DFT results

Crystal	Case	Method	Remark	Result
4H-SiC	complex of O incorporated on the C sublattice and a F interstitial, 4H polytype, charge 0, spin 1/2, on the quasi-cubic site of C, about Cs symmetry, nucleus: C with 4 Si at 1.87 to 1.89 Å, 4.46 Å from the atom with the most spin, mean of 2 alike	r2SCAN on HSE06 geometries	in a test radical the isotropic part was over 25% off the all-electron value	¹³C isotropic hyperfine parameter a_iso 33.6 MHz; axial component b of the carbon-13 hyperfine tensor (A∥ = a + 2b) 1.05 MHz
cubic diamond (C)	NV center, charge -2, spin 1/2, about Cs symmetry, nucleus: C with 4 C at 1.53 to 1.55 Å, 2.45 Å from the atom with the most spin, mean of 2 alike, the higher in isotropic coupling's size of 2 such	PBEsol on HSE06 geometries	-	¹³C isotropic hyperfine parameter a_iso 20.3 MHz; axial component b of the carbon-13 hyperfine tensor (A∥ = a + 2b) 2.38 MHz; spin density integrated over the atom's Voronoi cell 0.020 electrons